Calculated properties

ZrSn2S6, sheet | DFT-PBEsol | E_vac − E_CBM: 5.67 eV
PbMg2I6 (No. 8) | PET-OMat-S+D3(BJ) (machine-learned potential) | cell volume per atom: 35.8 A^3/atom
thorium hexaboride (ThB6) (No. 221), neutral point defect V(B), 28-atom cell, B-rich | MS2 (remark: doubtful: it includes the strain energy of another functional's geometry) | formation enthalpy: 1.99 eV
TiSiC2 (P3m1), As substituting for C (site 6 of 6), 1 in 24 | DFT-PBE | calculated width of the largest electronic gap close to E_F: 0.887 eV | calculated HOMO-LUMO gap: 0.000 eV